Computed values

- CaIr2P2 (P3221), v_Ca, in the growth that favours it most: r2SCAN with HSE06 band edges (remark: further charges may be stable) defect formation energy at the valence band maximum (q = -2) 1.72 eV
- WMoSe4 (Cmm2), Ni_W, in the growth that favours it most: r2SCAN+rVV10 with HSE06 band edges (remark: further charges may be stable) defect formation energy at the valence band maximum (q = +3) 2.91 eV, defect formation energy at the valence band maximum (q = +1) 2.09 eV, defect formation energy at the valence band maximum (q = 0) 2.50 eV, defect formation energy at the valence band maximum (q = -1) 2.94 eV, defect formation energy at the valence band maximum (q = -2) 4.29 eV, defect formation energy at the valence band maximum (q = -3) 5.56 eV
- pre-perovskite lead(II) titanate (I4/m, #87), Ho substituting for Pb, growth conditions giving the lowest defect formation energy: r2SCAN with HSE06 band edges (remark: further charges may be stable) defect formation energy at the valence band maximum (q = +1) -1.12 eV, defect formation energy at the valence band maximum (q = 0) 2.25 eV
- HgBeS2 (I-42d), Al_Be, in the growth that favours it most: r2SCAN with HSE06 band edges defect formation energy at the valence band maximum (q = +1) -1.41 eV, defect formation energy at the valence band maximum (q = 0) 1.07 eV, defect formation energy at the valence band maximum (q = -1) 4.12 eV
- Cd5OS4 (I-4m2), v_Cd, site 4e at 0 0 0.22, in the growth that favours it most: r2SCAN with HSE06 band edges (remark: further charges may be stable) defect formation energy at the valence band maximum (q = -2) 5.46 eV
- β-Al2TiO5 (Cmcm), F on O's site, site 8f at 0 0.04 0.62, in the growth that favours it most: r2SCAN with HSE06 band edges defect formation energy at the valence band maximum (q = +1) -3.28 eV, defect formation energy at the valence band maximum (q = 0) 0.54 eV
- InSbS3 (Pnma), In_Sb, in the growth that favours it most: r2SCAN+rVV10 with HSE06 band edges defect formation energy at the valence band maximum (q = +2) -0.23 eV, defect formation energy at the valence band maximum (q = +1) 0.77 eV, defect formation energy at the valence band maximum (q = 0) 0.72 eV, defect formation energy at the valence band maximum (q = -1) 2.43 eV, defect formation energy at the valence band maximum (q = -2) 4.23 eV
- BaCa5Te6 (C2/m), H_i, in the growth that favours it most: r2SCAN+rVV10 with HSE06 band edges defect formation energy at the valence band maximum (q = +1) 1.00 eV, defect formation energy at the valence band maximum (q = -1) 3.12 eV
- Mg2ZnSe2S (Cmc21), F_S, in the growth that favours it most: r2SCAN with HSE06 band edges defect formation energy at the valence band maximum (q = +1) -0.68 eV, defect formation energy at the valence band maximum (q = -1) 4.65 eV
- AlF3 (P4/nmm), interstitial F, in the growth that favours it most: r2SCAN with HSE06 band edges defect formation energy at the valence band maximum (q = +1) 1.02 eV, defect formation energy at the valence band maximum (q = 0) 2.40 eV, defect formation energy at the valence band maximum (q = -1) 6.19 eV
- Ba4In2Te2Se5 (P4/mbm), v_Te, in the growth that favours it most: r2SCAN+rVV10 with HSE06 band edges (remark: further charges may be stable) defect formation energy at the valence band maximum (q = +2) 0.08 eV, defect formation energy at the valence band maximum (q = +1) 0.73 eV, defect formation energy at the valence band maximum (q = 0) 1.17 eV, defect formation energy at the valence band maximum (q = -1) 3.12 eV, defect formation energy at the valence band maximum (q = -2) 5.17 eV
- GaAl3As4 (P-43m), Si on Al's site, in the growth that favours it most: r2SCAN with HSE06 band edges defect formation energy at the valence band maximum (q = +1) -0.68 eV, defect formation energy at the valence band maximum (q = 0) 1.21 eV, defect formation energy at the valence band maximum (q = -1) 3.54 eV